Simulation summary

Ba₃SnN [Pnma]
functional: r²SCAN+rVV10
net spin moment: 0.00 μ_B/atom

Li₃YBr₄Cl₂ [C2]
functional: r²SCAN+rVV10
net spin moment: 0.00 μ_B/atom

KBr3 [Pbca]
functional: r²SCAN+rVV10
net spin moment: 0.00 μ_B/atom

HfTiPt6 [P4/mmm]
functional: r²SCAN
net spin moment: 0.00 μ_B/atom

ordered Ta₀.₅Nb₂.₅Te₂ [P4/mmm]
functional: r²SCAN+rVV10
net spin moment: 0.00 μ_B/atom

strontium peroxide (SrO₂) [I4/mmm]
functional: r²SCAN+rVV10
net spin moment: 0.00 μ_B/atom

NaLiCd2Sb2 [P3m1]
functional: r²SCAN
net spin moment: 0.00 μ_B/atom

PtPbBi [F-43m]
functional: r²SCAN+rVV10
net spin moment: 0.00 μ_B/atom

actinium trifluoride (AcF₃) [Pmmn]
functional: GGA-PBEsol
net spin moment: 0.00 μ_B/atom

BaAg2SnAs [I4mm]
functional: r²SCAN+rVV10
net spin moment: 0.00 μ_B/atom

Ra₃Ga₂Se₆ [C2/c]
functional: r²SCAN+rVV10
net spin moment: 0.00 μ_B/atom

Zr3TiPb2N2 [P3m1]
functional: r²SCAN
net spin moment: 0.00 μ_B/atom

CaHSeI [Ima2]
functional: r²SCAN
net spin moment: 0.00 μ_B/atom

Al2TeO6 [P42/mnm]
functional: r²SCAN+rVV10
net spin moment: 0.00 μ_B/atom

ErAlO3 [P63/mmc]
functional: r²SCAN
remark: 4f moments left out
net spin moment: 0.00 μ_B/atom

PbHg₂S₂Br₂ [I2₁2₁2₁]
functional: r²SCAN+rVV10
net spin moment: 0.00 μ_B/atom

SrPdGe₂ [Cmcm]
functional: r²SCAN
net spin moment: 0.00 μ_B/atom

La2TeI2 [P-3m1]
functional: r²SCAN+rVV10
net spin moment: 0.00 μ_B/atom

LiBaCl₃ [I4/mcm]
functional: r²SCAN
net spin moment: 0.00 μ_B/atom

aluminium oxyhydroxide (AlO(OH)) [R3m]
functional: r²SCAN
net spin moment: 0.00 μ_B/atom

KNbO₂(OH)₂ [Ama2]
functional: r²SCAN
net spin moment: 0.00 μ_B/atom

K2SiTe3 [P-1]
functional: r²SCAN+rVV10
net spin moment: 0.00 μ_B/atom

InSn2Ta3O10 [P4/mmm]
functional: r²SCAN
net spin moment: 0.00 μ_B/atom

Li₂P₂S₆ [C2/m]
functional: r²SCAN
net spin moment: 0.00 μ_B/atom